Crystal & Space group & System & Method & Remark & Result \\
\hline
Zr$_{8}$C$_{4}$O$_{3}$ & No. 12 & - & r2SCAN+SOC & - & electronic density of states near the Fermi level (within about 0.4 eV) 0.332 states/eV per atom \\
IrPt3 & Pm-3m & Rh substituting for Ir, 1 in 8 & r²SCAN & - & electronic density of states near the Fermi level (within about 0.4 eV) 1.370 states/eV per atom \\
Ni$_{4}$AgIn intermetallic & No. 216 & Ag-site Pd, 1 in 4 & HSE06 & not the ground state; doubtful & electronic density of states near the Fermi level (within about 0.4 eV) 0.623 states/eV per atom \\
Mo$_{3}$Al$_{8}$ intermetallic & No. 12 & Mo-site vanadium (11-fold site), 1 in 9 & mBEEF & - & electronic density of states near the Fermi level (within about 0.4 eV) 0.257 states/eV per atom \\
CoGaGe (cobalt gallium germanide) & No. 62 & Ge-site As, 25% As & MGGAC & - & electronic density of states near the Fermi level (within about 0.4 eV) 0.555 states/eV per atom \\
YCu$_{4}$Ga intermetallic & No. 65 & - & HSE06 & - & electronic density of states near the Fermi level (within about 0.4 eV) 0.362 states/eV per atom \\
Hf2NbWC4 & P-1 & - & BEEF-vdW & - & electronic density of states near the Fermi level (within about 0.4 eV) 0.320 states/eV per atom \\
VMn$_{2}$Al$_{5}$ intermetallic & No. 139 & neutral interstitial H, 32-atom cell & r²SCAN & doubtful & electronic density of states near the Fermi level (within about 0.4 eV) 0.408 states/eV per atom; spin polarization ratio near the Fermi energy -22.73 %; net spin magnetisation per cell 18.07 μB; largest atomic spin magnetic moment 2.869 μB \\
InBi$_{2}$Te$_{4}$ (indium bismuth telluride) & No. 166 & neutral vacant Te site (3-fold site), 28-atom cell & r2SCAN+D3(BJ) & - & electronic density of states near the Fermi level (within about 0.4 eV) 0.312 states/eV per atom \\
Y2HfN3 & P-3m1 & Sn substituting for Hf, 1 in 4 & MS1 & - & electronic density of states near the Fermi level (within about 0.4 eV) 0.219 states/eV per atom \\
CdZn$_{2}$STe$_{2}$ & No. 21 & - & PBEsol & - & electronic density of states near the Fermi level (within about 0.4 eV) 0.044 states/eV per atom \\
Hf$_{5}$TiN$_{6}$ (hafnium titanium nitride) & No. 10 & N-site C (site 4 of 4), 1 in 12 & optB88-vdW & - & electronic density of states near the Fermi level (within about 0.4 eV) 0.326 states/eV per atom \\